r2SCAN meta-GGA predicts that a free-standing (001) nanofilm (thickness 1.14 nm) of tetragonal TaP (I41md, No. 109) (8 atomic layers thick, inequivalent surfaces, Ta-terminated top with an ordered Cl overlayer at a coverage of 9 atoms/nm², 300 K, current along the high-conductivity in-plane <100> axis, atomic-sphere projection) has a proportion of the total ballistic conductance G_bal in the chlorine adlayer of 3.0 %, a fraction of the ballistic conductance carried by layer 1 from the top (Ta) of 43.1 %, a fraction of the ballistic conductance carried by layer 2 from the top (P) of 1.2 %, a fraction of the ballistic conductance carried by layer 3 from the top (Ta) of 16.0 %, a fraction of the ballistic conductance carried by layer 4 from the top (P) of 1.7 % and a fraction of the ballistic conductance carried by layer 5 from the top (Ta) of 12.2 %. r2SCAN meta-GGA gives a free-standing (110) nanofilm (thickness 1.91 nm) of orthorhombic ZrSi2 (Cmcm, No. 63) (32 atomic planes thick, silicon outermost on each side, initially 0.37 Å from the silicon plane beneath, conduction along [001] at 300 K, decomposed by atomic-sphere weights) a fraction of the ballistic conductance carried by layer 13 from the top (Si) of 1.0 %, a fraction of the ballistic conductance carried by layer 14 from the top (Si) of 1.1 %, a fraction of the ballistic conductance carried by layer 15 from the top (Si) of 1.0 % and a fraction of the ballistic conductance carried by layer 16 from the top (Zr) of 5.5 %. r2SCAN meta-GGA predicts that a free-standing (0001) nanofilm (thickness 1.3 nm) of hexagonal TaN (P-6m2, No. 187) (9 atomic planes, Ta termination on each side, ordered O adsorption on the top surface at 6.7 atoms nm⁻², [11-20] transport at 300 K, from projections onto atom-centered spheres) (remark: a slightly lower magnetic state may exist) has a fraction of the ballistic conductance carried by layer 6 from the top (N) of 0.3 %, a fraction of the ballistic conductance carried by layer 7 from the top (Ta) of 5.1 %, a fraction of the ballistic conductance carried by layer 8 from the top (N) of 2.1 % and a fraction of the ballistic conductance carried by layer 9 from the top (Ta) of 48.7 %. r2SCAN meta-GGA predicts that a free-standing (111) nanofilm (thickness 1.96 nm) of cubic Al2Sc (Fd-3m, No. 227) (conduction along [10-1] at 300 K, partitioned by atomic-sphere projection weights, slab of 17 atomic layers cleaved to leave Al 1.64 Å above the underlying Sc plane on each face) has a fraction of the ballistic conductance carried by layer 13 from the top (Al) of 2.5 %, a fraction of the ballistic conductance carried by layer 14 from the top (Sc) of 11.1 %, a fraction of the ballistic conductance carried by layer 15 from the top (Al) of 0.7 %, a fraction of the ballistic conductance carried by layer 16 from the top (Sc) of 10.4 % and a fraction of the ballistic conductance carried by layer 17 from the top (Al) of 3.7 %. r2SCAN meta-GGA predicts that a free-standing (0001) nanofilm (thickness 1.86 nm) of hexagonal Ti (P63/mmc, No. 194) (8-layer slab at 300 K, current in the [11-20] direction, from site projections within atomic spheres) (remark: magnetic here, unlike the bulk, perhaps spuriously; functionals differ widely on its moments) has a relative contribution of atomic layer 1 from the top to the ballistic conductance of 12.2 %, a relative contribution of atomic layer 2 from the top to the ballistic conductance of 11.8 %, a relative contribution of atomic layer 3 from the top to the ballistic conductance of 13.2 % and a relative contribution of atomic layer 4 from the top to the ballistic conductance of 12.8 %. r2SCAN meta-GGA predicts that a free-standing (110) nanofilm (thickness 0.64 nm) of cubic OsAl (Pm-3m, No. 221) (3-layer slab at 300 K, current in the [001] direction, from site projections within atomic spheres) has a relative contribution of atomic layer 1 from the top (aluminum and osmium) to the ballistic conductance of 31.7 % and a relative contribution of atomic layer 2 from the top (aluminum and osmium) to the ballistic conductance of 36.7 %. r2SCAN meta-GGA gives a free-standing (111) nanofilm (thickness 1.1 nm) of cubic OsSi (Pm-3m, No. 221) (13 atomic layers, Si-terminated on both sides, T = 300 K, transport along [10-1], projected onto atomic spheres) a fraction of the ballistic conductance carried by layer 1 from the top (Si) of 2.9 %, a fraction of the ballistic conductance carried by layer 2 from the top (Os) of 18.4 %, a fraction of the ballistic conductance carried by layer 3 from the top (Si) of 2.7 %, a fraction of the ballistic conductance carried by layer 4 from the top (Os) of 11.9 %, a fraction of the ballistic conductance carried by layer 5 from the top (Si) of 2.3 % and a fraction of the ballistic conductance carried by layer 6 from the top (Os) of 10.1 %. r2SCAN meta-GGA predicts that a free-standing wire, 0.95 nm across and running along [0001], of hexagonal VSi2 (P6222, No. 180) (periodic V12Si24 cell of 36 atoms, current parallel to the wire at 300 K, weighted by atomic-sphere projections) (remark: magnetic here, unlike the bulk, perhaps spuriously) has a ballistic conductance fraction at undercoordinated sites of 79.0 %. r2SCAN meta-GGA gives a free-standing 3.09 nm thick (101) film of Os2Al3 (I4/mmm) (51 atomic layers, both faces Al-terminated and cut 0.59 Å above the next Al layer, 300 K, current along [010], by projection on atomic spheres) (remark: magnetic here, unlike the bulk, perhaps spuriously; functionals differ widely on its moments) a fraction of the ballistic conductance carried by layer 37 from the top (Al) of 0.4 %, a fraction of the ballistic conductance carried by layer 38 from the top (Os) of 4.3 %, a fraction of the ballistic conductance carried by layer 39 from the top (Os) of 4.1 %, a fraction of the ballistic conductance carried by layer 40 from the top (Al) of 0.4 %, a fraction of the ballistic conductance carried by layer 41 from the top (Al) of 0.2 % and a fraction of the ballistic conductance carried by layer 42 from the top (Al) of 0.4 %. r2SCAN meta-GGA predicts that a free-standing (001) nanofilm (thickness 2.95 nm) of tetragonal NbAs (I41md, No. 109) (asymmetric slab of 20 atomic layers, Nb-terminated top surface with an ordered F adlayer at 8.3 atoms/nm², T = 300 K, transport along the lower-conductance in-plane <100> direction, projected onto atomic spheres) has a fraction of the ballistic conductance carried by layer 6 from the top (As) of 0.7 %, a fraction of the ballistic conductance carried by layer 7 from the top (Nb) of 4.1 %, a fraction of the ballistic conductance carried by layer 8 from the top (As) of 0.5 %, a fraction of the ballistic conductance carried by layer 9 from the top (Nb) of 3.2 %, a fraction of the ballistic conductance carried by layer 10 from the top (As) of 0.5 % and a fraction of the ballistic conductance carried by layer 11 from the top (Nb) of 4.1 %. r2SCAN meta-GGA predicts that a free-standing (110) nanofilm (thickness 2.29 nm) of cubic PtAl2 (Fm-3m, No. 225) (11-layer slab at 300 K, current in the [1-10] direction, from site projections within atomic spheres) has a relative contribution of atomic layer 1 from the top (aluminum and platinum) to the ballistic conductance of 8.9 %, a relative contribution of atomic layer 2 from the top (aluminum and platinum) to the ballistic conductance of 8.9 %, a relative contribution of atomic layer 3 from the top (aluminum and platinum) to the ballistic conductance of 8.7 %, a relative contribution of atomic layer 4 from the top (aluminum and platinum) to the ballistic conductance of 9.2 %, a relative contribution of atomic layer 5 from the top (aluminum and platinum) to the ballistic conductance of 9.6 % and a relative contribution of atomic layer 6 from the top (aluminum and platinum) to the ballistic conductance of 9.6 %. r2SCAN meta-GGA gives a free-standing wire, 0.98 nm across and running along [2-1-10], of trigonal Pd2Al3 (P-3m1, No. 164) (periodic Al12Pd8 cell of 20 atoms, current parallel to the wire at 300 K, weighted by atomic-sphere projections) a ballistic conductance fraction at undercoordinated sites of 79.0 %. r2SCAN meta-GGA gives a free-standing (100) nanofilm (thickness 0.67 nm) of cubic TaC (Fm-3m, No. 225) (3-layer slab at 300 K, current in the [011] direction, from site projections within atomic spheres) a relative contribution of atomic layer 1 from the top (tantalum and carbon) to the ballistic conductance of 31.1 % and a relative contribution of atomic layer 2 from the top (tantalum and carbon) to the ballistic conductance of 37.7 %. r2SCAN meta-GGA gives a free-standing (111) nanofilm (thickness 1.24 nm) of orthorhombic TiSi2 (Fddd, No. 70) (a<b<c axis convention, 20 atomic layers, both sides ending in Si with the cut 0.28 Å above the next Si layer, ordered layer of adsorbed Cl (4.4 atoms/nm²) on the top surface, evaluated at 300 K for current along [1-10], by projection on atomic spheres) a fraction of the ballistic conductance carried by layer 6 from the top (Si) of 1.3 %, a fraction of the ballistic conductance carried by layer 7 from the top (Si) of 1.2 %, a fraction of the ballistic conductance carried by layer 8 from the top (Si) of 1.2 %, a fraction of the ballistic conductance carried by layer 9 from the top (Si) of 1.1 %, a fraction of the ballistic conductance carried by layer 10 from the top (Ti) of 10.5 % and a fraction of the ballistic conductance carried by layer 11 from the top (Ti) of 11.0 %. r2SCAN meta-GGA gives a free-standing 2.33 nm diameter [100] nanowire of NiAl (Pm-3m) (104 atoms per repeat, as Al52Ni52, 300 K, current along the wire, by projection on atomic spheres) a ballistic conductance fraction at undercoordinated sites of 44.0 %.